{"compound": "RhTi2Sr3O9", "space_group": "P-3m1", "method": "HSE06", "largest spin moment on one atom [μB]": 0.683}
{"compound": "HfBi2FeO6", "space_group": "P21/c", "system": "(010) surface, 12.0 Å film", "method": "HSE06", "largest spin moment on one atom [μB]": 3.510}
{"compound": "CaO", "system": "Re_{Ca} center, 1 in 16", "method": "r²SCAN", "remark": "doubtful: differences from other cells or methods may come from unequal k-meshes, smearings or other settings", "largest spin moment on one atom [μB]": 0.725}
{"compound": "FeYF6", "space_group": "Fm-3m", "system": "(110) surface, 8.7 Å film", "method": "HISS", "largest spin moment on one atom [μB]": 4.317}